DFT results

baddeleyite (zirconium oxide), beryllium incorporated on the zirconium sublattice, net spin 1 μB at charge -1 and 0 μB at charge -2 | HISS (remark: it has rearranged away from the named sites; one charge is never the lowest (negative U); this method missed its lab check) | transition level above valence band (-1/-2): 1.47 eV | transition level below conduction band (-1/-2): 4.67 eV
HfZrO4 [Pc], F on O's site next to interstitial H, on the O site with 1 Hf + 2 Zr neighbours at a mean 2.11 Å, net spin 0 μB at charge +2 and 1 μB at charge +1 | DD-r2SCAN (remark: one charge is never the lowest (negative U); the pair isn't bound at some charges) | transition level above valence band (+2/+1): 5.54 eV | transition level below conduction band (+2/+1): 0.80 eV
ZrSiO4 [I41/amd], P on O's site | DD-RSH-CAM (remark: an unsure finite-size correction; this method missed its lab check) | transition level above valence band (+7/+5): 2.99 eV | transition level below conduction band (+7/+5): 5.01 eV
Ge4Se3S [P-1], P on S's site, an ordered alloy | DD-RSH-CAM (remark: may be too deep; this method missed its lab check) | transition level above valence band (0/-1): 0.24 eV | transition level below conduction band (0/-1): 1.18 eV
tetragonal strontium titanium oxide [#140], palladium incorporated on the titanium sublattice, net spin 0 μB at charge 0 and 1 μB at charge -1 | HSE06 (remark: depends on the cell's size; may include a distortion of the host itself) | transition level above valence band (0/-1): 2.24 eV | transition level below conduction band (0/-1): 1.12 eV
OH on Se's site in free-standing monolayer GeSe (puckered) | rev-vdW-DF2 (remark: such values missed their lab check) | transition level above valence band (+1/-1): 0.49 eV | transition level below conduction band (+1/-1): 0.70 eV | transition level relative to the vacuum level (+1/-1): -4.22 eV
ordered Ga0.875Al0.125As [#216], silicon interstitial defect, an ordered alloy | DD-RSH-CAM (remark: a lower state may be missing; spin-orbit coupling matters here, and is left out; this method missed its lab check) | transition level above valence band (+2/0): 1.02 eV | transition level below conduction band (+2/0): 0.69 eV
beta-silicon nitride, nitrogen vacancy complexed with boron incorporated on the silicon sublattice, on the N site with 3 Si neighbours at a mean 1.73 Å, net spin 0 μB at charge +2 and 1 μB at charge +1 | r2SCAN (remark: one charge is never the lowest (negative U); this method missed its lab check) | transition level above valence band (+2/+1): 0.82 eV | transition level below conduction band (+2/+1): 4.17 eV
wurtzite aluminum nitride [#186], nitrogen self-interstitial, net spin 0 μB at charge +3 and 1 μB at charge +2 | HISS (remark: this method missed its lab check) | transition level above valence band (+3/+2): 0.44 eV | transition level below conduction band (+3/+2): 6.18 eV
rutile titania [#136], nickel incorporated on the titanium sublattice, net spin 2 μB at charge +2 and 1 μB at charge +1 | HSE06 (remark: the same atoms are lower as another defect; the spin is unsure; one charge is never the lowest (negative U); depends on the cell's size; the host itself traps this carrier about as well) | transition level above valence band (+2/+1): 0.39 eV | transition level below conduction band (+2/+1): 3.03 eV
an extra Co atom in phosphosilicate glass with one P to eight Si, mean over cells' lowest sites | DD-PBE0 on r2SCAN geometries (remark: not checked against measurements; the glass is a bond-switching model; charge or spin leaves the guest in some cells; an electronic state is unsure) | transition level above valence band (+3/+2): 0.37 eV
cubic boron arsenide [#216], silicon incorporated on the boron sublattice complexed with silicon incorporated on the boron sublattice, in its lowest form at each charge | HSE06 (remark: the pair may not be bound; not checked against measurements) | transition level above valence band (+1/0): 1.46 eV | pressure coefficient of the transition level's height above the valence band (+1/0): -7 meV/GPa | pressure coefficient of the transition level's depth below the conduction band (+1/0): 0 meV/GPa
zinc-blende gallium(III) phosphide, molybdenum incorporated on the gallium sublattice, in its lowest form at each charge | DD-r2SCAN (remark: not checked against measurements) | transition level above valence band (+1/0): 1.01 eV | pressure coefficient of the transition level's height above the valence band (+1/0): -14 meV/GPa | pressure coefficient of the transition level's depth below the conduction band (+1/0): -4 meV/GPa
one excess Mo atom in hydrogenated a-SiCN at 21 at.% H, mean over cells' lowest sites | PBEsol on r2SCAN geometries (remark: not checked against measurements; the glass is a bond-switching model; the guest binds to a flaw of the glass in some cells; inside a band) | transition level above valence band (+4/+3): -0.83 eV
baddeleyite-type hafnium dioxide, hydrogen interstitial defect complexed with tungsten incorporated on the hafnium sublattice, net spin 2 μB at charge -1 and 1 μB at charge -2, in a metastable form at charge -1 | r2SCAN (remark: this method missed its lab check) | transition level above valence band (-1/-2): 4.15 eV | transition level below conduction band (-1/-2): 0.44 eV
isolated La atom dissolved in compacted a-SiO2, mean over cells' lowest sites | DD-PBE0 on r2SCAN geometries (remark: not checked against measurements; the glass is a bond-switching model; charge or spin leaves the guest in some cells) | transition level above valence band (+1/0): 7.66 eV
4H-silicon carbide [#186], oxygen interstitial defect complexed with scandium incorporated on the silicon sublattice, in its lowest form at each charge | r2SCAN (remark: not checked against measurements) | transition level above valence band (0/-1): 0.82 eV | pressure coefficient of the transition level's height above the valence band (0/-1): 2 meV/GPa | pressure coefficient of the transition level's depth below the conduction band (0/-1): 0 meV/GPa
hafnon (hafnium orthosilicate), tungsten incorporated on the silicon sublattice | r2SCAN with HSE06 band edges (remark: spin-orbit coupling matters here, and is left out; less sure for a partly filled d or f shell; an unsure finite-size correction; the host's gap may be too narrow) | transition level above valence band (-3/-4): 6.17 eV | transition level below conduction band (-3/-4): 1.08 eV
Al2SbAs [P-4m2], P on Al's site, an ordered alloy | r2SCAN+rVV10 with HSE06 band edges (remark: spin-orbit coupling matters here, and is left out) | transition level above valence band (+2/+1): 0.31 eV | transition level below conduction band (+2/+1): 1.02 eV | transition level above valence band (+1/0): 0.71 eV | transition level below conduction band (+1/0): 0.62 eV
wurtzite gallium(III) nitride [#186], lithium interstitial defect complexed with calcium incorporated on the gallium sublattice, in its lowest form at each charge | r2SCAN (remark: one charge would lose its carrier to a band; not checked against measurements) | transition level above valence band (+1/0): -0.04 eV | pressure coefficient of the transition level's height above the valence band (+1/0): 7 meV/GPa | pressure coefficient of the transition level's depth below the conduction band (+1/0): 29 meV/GPa
c-silicon, substitutional nitrogen complexed with substitutional gold, net spin 1 μB at charge +1 and 2 μB at charge 0 | r2SCAN (remark: the spin is unsure; this method missed its lab check) | transition level above valence band (+1/0): 0.05 eV | transition level below conduction band (+1/0): 0.72 eV
tungstic oxide (WO3) [#14], erbium incorporated on the tungsten sublattice | DD-RSH-CAM (remark: 4f levels left out) | transition level above valence band (+1/0): 1.44 eV | transition level below conduction band (+1/0): 2.42 eV
quartz (silicon dioxide) [#154], oxygen vacancy complexed with carbon incorporated on the silicon sublattice, net spin 0 μB at charge 0 and 1 μB at charge -1, in a metastable form at charge -1 | DD-r2SCAN | transition level above valence band (0/-1): 9.04 eV | transition level below conduction band (0/-1): 1.54 eV
zinc-blende gallium(III) arsenide, arsenic self-interstitial, net spin 0 μB at charge +1 and 1 μB at charge 0, in a metastable form at charge 0 | HISS (remark: this method missed its lab check) | transition level above valence band (+1/0): 1.20 eV | transition level below conduction band (+1/0): 0.51 eV